Simulation summary

| compound | symmetry | system | theory | remark | result |
|---|---|---|---|---|---|
| H-terminated GaN(0001)-(2×2) with N adatoms | - | neutral B atom on Ga's site, in-plane supercell area 1.05 nm² | r2SCAN+rVV10 | - | Bader charge of the B atom (in the top atomic layer (a covered site)) 2.14 e; Bader charge of the B atom (in the third atomic layer) 2.21 e; Bader charge of the B atom (in the fifth atomic layer) 2.20 e |
| C-type Y<sub>2</sub>O<sub>3</sub> | - | B<sub>Y</sub> defect, 8a site, CN = 6 (O), d<sub>avg</sub> = 2.28 Å | r²SCAN | - | boron Bader net charge at a total defect charge of +4 2.40 e; boron Bader net charge at a total defect charge of 0 2.40 e |
| rhombohedral Bi<sub>2</sub>Te<sub>3</sub> | - | B<sub>Bi</sub> defect | r2SCAN+rVV10 | - | boron Bader net charge at a total defect charge of 0 0.01 e |
| anatase TiO<sub>2</sub> | - | B<sub>i</sub> defect | r²SCAN | - | boron Bader net charge at a total defect charge of +3 2.42 e |
| ZrO2 | P42/nmc | interstitial B | r²SCAN | - | boron Bader net charge at a total defect charge of +3 2.42 e; boron Bader net charge at a total defect charge of -1 0.48 e |
| zincblende GaSb | - | B<sub>Ga</sub> defect | r2SCAN+rVV10 | - | boron Bader net charge at a total defect charge of 0 -0.32 e |
| zinc-blende AlP | F-43m | B on P's site | r²SCAN | - | boron Bader net charge at a total defect charge of -1 -2.66 e; boron Bader net charge at a total defect charge of -2 -3.07 e |
| greenockite (CdS) | - | B<sub>i</sub> defect | r2SCAN+rVV10 | - | boron Bader net charge at a total defect charge of +3 1.73 e; boron Bader net charge at a total defect charge of +1 0.80 e; boron Bader net charge at a total defect charge of 0 0.49 e |
| ZnTe | F-43m, No. 216 | B<sub>Te</sub> defect | r2SCAN+rVV10 | this charge state isn't settled | boron Bader net charge at a total defect charge of -1 -0.57 e |
| zinc-blende AlAs | F-43m | B on Al's site | r²SCAN | - | boron Bader net charge at a total defect charge of 0 0.27 e |
| cubic AlSb | - | B<sub>i</sub> defect | r2SCAN+rVV10 | - | boron Bader net charge at a total defect charge of 0 -1.01 e; boron Bader net charge at a total defect charge of -1 -1.94 e |